1. complex of one oxygen vacancy and 2 hydrogen atoms near the a-HfO2/a-Al2O3 interface, 0.1 Å into the a-Al2O3 from interface 1: hybrid DFT (HSE06) (remark: one site in one model; not checked against measurements) binding energy (positive if bound) relative to 2 separate atoms of interstitial H 5.8 Å into the amorphous HfO2 (Fermi level at the CBM of amorphous HfO2) -0.69 eV